Calculated properties

A neutral missing platinum atom (next to 4 Cu, 5 Pt and 3 Y) in Y2Pt5Cu5 (Pmmm) (24-atom simulation cell) was studied in r²SCAN+SOC, where its DOS within ~0.4 eV of EF equals 0.383 states/eV per atom.
ZrNbTa2SiGe (Imm2) was studied in DFT (LDA), where its DOS within ~0.4 eV of EF equals 0.463 states/eV per atom.
Within DFT (LDA), Hf substituting for Lu in LuPdSn (P31m) (1 in 9) is found to have a DOS within ~0.4 eV of EF of 0.375 states/eV per atom.
V2CoAl (I4/mmm) was studied in DFT-r2SCAN, where its DOS within ~0.4 eV of EF equals 0.732 states/eV per atom, its spin polarisation of the electronic states near the Fermi level equals 1.05 % and its largest on-site spin moment equals 0.828 μB.
Within DFT (LDA), antimony incorporated on the germanium sublattice (site 1 of 4) in Ge4Si5C3 (P3m1) (site fraction 1/12) is found to have a DOS within ~0.4 eV of EF of 0.138 states/eV per atom.
Within DFT-PBEsol, a neutral missing calcium atom (site 1 of 3) in SrCa3Mg4 (P4/mmm) (32-atom simulation cell) is found to have a DOS within ~0.4 eV of EF of 0.890 states/eV per atom.
Sr6Au9Ag3Al10Cd2 (P2) (dopants far apart) was studied in BEEF-vdW, where its DOS within ~0.4 eV of EF equals 0.474 states/eV per atom.
A neutral missing platinum atom (site 3 of 3) in SrPt3 (R-3m) (36-atom simulation cell) was studied in DFT-HSE06, where its DOS within ~0.4 eV of EF equals 0.428 states/eV per atom.
Tantalum incorporated on the molybdenum sublattice in A15 Mo3Ir (with 16.7% tantalum) was studied in r²SCAN+SOC, where its DOS within ~0.4 eV of EF equals 0.985 states/eV per atom.
A neutral missing chromium atom in CrNi2 (I4/mmm) (27-atom simulation cell) was studied in HSE12, where its DOS within ~0.4 eV of EF equals 0.602 states/eV per atom.
VO2 (Cmcm) was studied in optB88-vdW, where its DOS within ~0.4 eV of EF equals 0.459 states/eV per atom, its spin polarisation of the electronic states near the Fermi level equals 94.85 % and its largest on-site spin moment equals 1.649 μB.
V4CrFe3 (P4/mmm) was studied in DFT-r2SCAN (remark: doubtful), where its DOS within ~0.4 eV of EF equals 0.657 states/eV per atom, its spin polarisation of the electronic states near the Fermi level equals 10.03 % and its largest on-site spin moment equals 2.602 μB.
Within mBEEF, CaMg6Gd (P-6m2) is found to have a DOS within ~0.4 eV of EF of 0.577 states/eV per atom, a spin polarisation of the electronic states near the Fermi level of -2.70 % and a largest on-site spin moment of 7.211 μB.
W substituting for In in InTe (Fm-3m) (1 in 16) was studied in DFT-r2SCAN, where its DOS within ~0.4 eV of EF equals 0.403 states/eV per atom.
A neutral Rb vacancy in Rb2TcF6 (P-3m1) (27-atom cell) was studied in DFT-HSE06 (remark: doubtful: the average over energy may be far from the value at the Fermi level itself, and can even change the other way), where its DOS within ~0.4 eV of EF equals 0.361 states/eV per atom.
Neutral boron at an interstitial site in Zr3Pt4Si4 (Immm) (33-atom simulation cell) was studied in DFT-HSE06, where its DOS within ~0.4 eV of EF equals 0.252 states/eV per atom.